First-principles data

Ge (germanium) (Fd-3m, #227), ordered alloy with Sn substituting for 1 of 2 Ge atoms, electrically neutral F-43m cell of GeSn, shear loading along [11-2] on (111), fully relaxed apart from the imposed shear
functional: r2SCAN
distance between the Ge-Sn neighbours that the load stretches most (at 0% shear strain): 2.656 Å
distance between the Ge-Sn neighbours that the load stretches most (at 1.4% shear strain): 2.659 Å
distance between the Ge-Sn neighbours that the load stretches most (at 3.5% shear strain): 2.664 Å
distance between the Ge-Sn neighbours that the load stretches most (at 7% shear strain): 2.672 Å
distance between the Ge-Sn neighbours that the load stretches most (at 10.5% shear strain): 2.680 Å
distance between the Ge-Sn neighbours that the load stretches most (at 14% shear strain): 2.688 Å